{"compound": "Ta(CO) adsorbed on N-terminated ε-TaN(10-11)", "method": "rev-vdW-DF2", "shortest interfacial Ta–N bond, adsorbate Ta to surface N [Å]": 1.97, "shortest Ta_ads–Ta_surf distance [Å]": 2.86, "shortest interfacial C–Ta bond, adsorbate C to surface Ta [Å]": 2.24, "shortest interfacial O–Ta bond, adsorbate O to surface Ta [Å]": 2.16, "Ta–C bond length in the adsorbate [Å]": 1.97, "C–O bond length in the adsorbate [Å]": 1.34}